Computed values

PbSb2Te4 in R-3m; r2SCAN+rVV10; net magnetic moment: 0.00 μB/atom